Calculated properties

DFT-r2SCAN run on amorphous InGaZnO4, Zn atom (bonded to 4 O; 3.92 Å from the defect) at an O vacancy (charge 0; the missing O was bonded to 2 In and 1 Zn; nearest metals In at 1.8 Å, In at 1.8 Å, Zn at 2.9 Å, Zn at 3.4 Å and Ga at 3.6 Å) (remark: such values missed their lab check; a learned potential made the glass) finished: quadrupole coupling C_Q of ⁶⁷Zn = 27.6 MHz, field-gradient asymmetry η = 0.45
HSE06 on r²SCAN geometries run on amorphous In-Zn oxide (In:Zn = 1:5), Zn atom (bonded to 4 O; 3.49 Å from the defect) at interstitial H (charge +1; as a hydroxyl; nearest metals Zn at 2.5 Å, Zn at 2.5 Å, Zn at 2.5 Å, Zn at 2.6 Å and Zn at 2.7 Å) (remark: such values missed their lab check; a learned potential made the glass) finished: quadrupole coupling C_Q of ⁶⁷Zn = -20.9 MHz
HSE06 on r²SCAN geometries run on gallium zinc oxide (amorphous, 1 Ga per 5 Zn), Zn atom (bonded to 4 O; 3.73 Å from the defect) at an O vacancy (charge +2; the missing O was bonded to 4 Zn; nearest metals Zn at 2.3 Å, Zn at 2.7 Å, Zn at 2.8 Å, Zn at 3.4 Å and Zn at 3.7 Å) (remark: such values missed their lab check; a learned potential made the glass) finished: quadrupole coupling C_Q of ⁶⁷Zn = 20.6 MHz
DFT-r2SCAN run on amorphous 4:2:3 indium-gallium-zinc oxide, Zn atom (bonded to 4 O; to 5 O without the defect; 2.10 Å from the defect) at an O vacancy holding two H (charge +2; as one H on metal and a hydroxyl; the missing O was bonded to 3 In and 1 Zn; nearest metals In at 2.0 Å, Zn at 2.1 Å, In at 2.3 Å, In at 2.7 Å and Ga at 3.1 Å) (remark: such values missed their lab check; a learned potential made the glass) finished: quadrupole coupling C_Q of ⁶⁷Zn = -28.4 MHz, field-gradient asymmetry η = 0.36
HSE06 on r²SCAN geometries run on amorphous 2:1:1 indium-gallium-zinc oxide, Zn atom (bonded to 4 O at 1.88 to 2.24 Å), defect-free, quenched sample 6 (remark: such values missed their lab check; a learned potential made the glass) finished: quadrupole coupling C_Q of ⁶⁷Zn = 36.5 MHz
HSE06 on r²SCAN geometries run on amorphous In-Ga-Zn oxide (In:Ga:Zn = 1:3:6), Zn atom (bonded to 4 O; 3.62 Å from the defect) (the higher in coupling of 2 such) at interstitial H (charge +1; as a hydroxyl; nearest metals Zn at 2.2 Å, Zn at 2.4 Å, Zn at 2.4 Å, Ga at 2.6 Å and Zn at 2.8 Å) (remark: such values missed their lab check; a learned potential made the glass; includes a lasting rearrangement of the glass) finished: quadrupole coupling C_Q of ⁶⁷Zn = 31.8 MHz
DFT-r2SCAN run on amorphous 2:1:3 indium-gallium-zinc oxide, Zn atom (bonded to 4 O; 3.69 Å from the defect) at an O vacancy holding one H (charge +1; as H on metal; the missing O was bonded to 2 In, 1 Ga and 1 Zn; nearest metals In at 2.1 Å, In at 2.3 Å, Ga at 2.3 Å, Zn at 3.0 Å and Zn at 3.4 Å) (remark: such values missed their lab check; a learned potential made the glass; the sign means little, as η is near 1) finished: quadrupole coupling C_Q of ⁶⁷Zn = 13.0 MHz, field-gradient asymmetry η = 0.95
LAK on r²SCAN geometries run on gallium zinc oxide (amorphous, 1 Ga per 2 Zn), Zn atom (bonded to 4 O; 2.72 Å from the defect) at interstitial H (charge +1; as a hydroxyl; nearest metals Ga at 2.4 Å, Zn at 2.4 Å, Zn at 2.4 Å, Zn at 2.7 Å and Zn at 2.9 Å) (remark: such values missed their lab check; a learned potential made the glass; includes a lasting rearrangement of the glass) finished: quadrupole coupling C_Q of ⁶⁷Zn = 31.4 MHz
HSE06 on r²SCAN geometries run on gallium zinc oxide (amorphous, 1 Ga per 1 Zn), Zn atom (bonded to 4 O; 2.59 Å from the defect) at interstitial H (charge -1; as a hydroxyl; nearest metals Zn at 2.5 Å, Ga at 2.6 Å, Zn at 2.6 Å, Zn at 2.6 Å and Zn at 2.6 Å) (remark: such values missed their lab check; a learned potential made the glass; it may ionize in a larger cell; metals trap two of the electrons, and in HSE06 such forms are almost never as stable as charge +1; includes a lasting rearrangement of the glass) finished: quadrupole coupling C_Q of ⁶⁷Zn = -26.0 MHz
DFT-r2SCAN run on indium zinc oxide (amorphous, 1 In per 3 Zn), Zn atom (bonded to 4 O; 2.26 Å from the defect) at interstitial H (charge -1; as a hydroxyl; nearest metals Zn at 2.2 Å, Zn at 2.3 Å, In at 2.5 Å, In at 2.6 Å and In at 2.6 Å) (remark: such values missed their lab check; a learned potential made the glass; it may ionize in a larger cell; metals trap two of the electrons, and in HSE06 such forms are almost never as stable as charge +1; includes a lasting rearrangement of the glass) finished: quadrupole coupling C_Q of ⁶⁷Zn = 9.3 MHz, field-gradient asymmetry η = 0.79
DFT-r2SCAN run on amorphous 1:3:2 indium-gallium-zinc oxide, Zn atom (bonded to 4 O; 3.76 Å from the defect) at an O vacancy holding two H (charge +2; as one H on metal and a hydroxyl; the missing O was bonded to 2 Ga and 1 Zn; nearest metals Ga at 1.7 Å, Zn at 1.9 Å, Ga at 2.5 Å, Ga at 3.1 Å and In at 3.5 Å) (remark: such values missed their lab check; a learned potential made the glass) finished: quadrupole coupling C_Q of ⁶⁷Zn = 23.7 MHz, field-gradient asymmetry η = 0.75
DFT-r2SCAN run on amorphous In-Ga-Zn oxide (In:Ga:Zn = 2:1:2), Zn atom (bonded to 4 O at 1.88 to 2.12 Å), defect-free, quenched sample 2 (remark: such values missed their lab check; a learned potential made the glass) finished: quadrupole coupling C_Q of ⁶⁷Zn = 30.8 MHz, field-gradient asymmetry η = 0.57
DFT-r2SCAN run on amorphous 1:1:2 indium-gallium-zinc oxide, Zn atom (bonded to 4 O at 1.92 to 2.09 Å), defect-free, quenched sample 4 (remark: such values missed their lab check; a learned potential made the glass) finished: quadrupole coupling C_Q of ⁶⁷Zn = 32.1 MHz, field-gradient asymmetry η = 0.70
LAK on r²SCAN geometries run on amorphous In-Ga-Zn oxide (In:Ga:Zn = 3:1:2), Zn atom (bonded to 5 O; to 4 O without the defect; 3.43 Å from the defect) at an O vacancy holding one H (charge +1; as H on metal; the missing O was bonded to 1 In, 1 Ga and 2 Zn; nearest metals Ga at 1.7 Å, In at 2.2 Å, Zn at 2.9 Å, Zn at 3.0 Å and Zn at 3.0 Å) (remark: such values missed their lab check; a learned potential made the glass; includes a lasting rearrangement of the glass) finished: quadrupole coupling C_Q of ⁶⁷Zn = -23.0 MHz
LAK on r²SCAN geometries run on amorphous 5:1:6 indium-gallium-zinc oxide, Zn atom (bonded to 4 O; 3.44 Å from the defect) at an O vacancy holding one H (charge -1; as H on metal; the missing O was bonded to 2 In and 2 Zn; nearest metals In at 1.6 Å, In at 1.9 Å, In at 2.5 Å, Zn at 2.5 Å and Zn at 2.8 Å) (remark: such values missed their lab check; a learned potential made the glass; it may ionize in a larger cell; metals trap two of the electrons, and in HSE06 such forms are almost never as stable as charge +1; includes a lasting rearrangement of the glass; the sign means little, as η is near 1) finished: quadrupole coupling C_Q of ⁶⁷Zn = 14.7 MHz
LAK on r²SCAN geometries run on amorphous In-Ga-Zn oxide (In:Ga:Zn = 5:1:3), Zn atom (bonded to 5 O at 2.01 to 2.11 Å), defect-free, quenched sample 3 (remark: such values missed their lab check; a learned potential made the glass) finished: quadrupole coupling C_Q of ⁶⁷Zn = 21.5 MHz
HSE06 on r²SCAN geometries run on amorphous 1:1:4 indium-gallium-zinc oxide, Zn atom (bonded to 4 O; 3.32 Å from the defect) at an O vacancy (charge +2; the missing O was bonded to 4 Zn; nearest metals Zn at 2.0 Å, Zn at 2.1 Å, Zn at 2.2 Å, Zn at 2.8 Å and Zn at 3.3 Å) (remark: such values missed their lab check; a learned potential made the glass) finished: quadrupole coupling C_Q of ⁶⁷Zn = -20.3 MHz